1. As1 Cu1 Se1 in Pbcn, orthorhombic: rev-vdW-DF2 (remark: doubtful: it includes the strain energy of another functional's geometry) E<sub>form</sub> -0.10 eV atom⁻¹
2. Bi3 S2 Sb2 in C2/m, monoclinic: GGA-PBEsol E<sub>form</sub> -0.08 eV atom⁻¹
3. Al1 Zn2 in Immm, orthorhombic: SevenNet-l3i5 (machine-learned potential) (remark: doubtful: it relaxed to a cell whose proportions differ from the given one's by over 8%) E<sub>form</sub> 0.00 eV atom⁻¹
4. SrAg2Te2 in P-3m1: RPA@r2SCAN E<sub>form</sub> -0.85 eV atom⁻¹
5. Co6 Hf1 Sn1 in P4/mmm, tetragonal: vdW-DF2 (remark: doubtful: it includes the strain energy of another functional's geometry) E<sub>form</sub> 0.19 eV atom⁻¹
6. Au1 Cu1 Ni1 Sn2 in P3m1, trigonal: DFT-LDA (remark: doubtful: it includes the strain energy of another functional's geometry) E<sub>form</sub> -0.12 eV atom⁻¹
7. O7 Ti2 V2 in Fd-3m, cubic: r2SCAN meta-GGA E<sub>form</sub> -2.84 eV atom⁻¹
8. As2 B7 N3 Sb2 in R3m, rhombohedral: r2SCAN meta-GGA E<sub>form</sub> 0.42 eV atom⁻¹
9. TiAlN2 in R-3m: RPA@r2SCAN E<sub>form</sub> -1.48 eV atom⁻¹
10. Au1 Ni4 in Immm, orthorhombic: r2SCAN meta-GGA E<sub>form</sub> 0.09 eV atom⁻¹
11. In3 Rh4 Ti1 in I4/mmm, tetragonal: MACE-MPA-0 (machine-learned potential) (remark: doubtful: it relaxed to a cell whose proportions differ from the given one's by over 8%) E<sub>form</sub> -0.55 eV atom⁻¹
12. Co5 Ir1 Ti6 in Immm, orthorhombic: GGA-PBEsol E<sub>form</sub> -0.49 eV atom⁻¹
13. Ge6 V1 Zr2 in C222, orthorhombic: r2SCAN+SOC E<sub>form</sub> -0.36 eV atom⁻¹
14. Ba2Y2Sn2O in I4/mmm: WC (remark: doubtful: it includes the strain energy of another functional's geometry) E<sub>form</sub> -1.46 eV atom⁻¹
15. Cr3 Si1 U2 in P6<sub>3</sub>/mmc, hexagonal: GGA-PBEsol E<sub>form</sub> -0.08 eV atom⁻¹
16. SrZn2InGe in I4mm: WC (remark: doubtful: it includes the strain energy of another functional's geometry) E<sub>form</sub> -0.33 eV atom⁻¹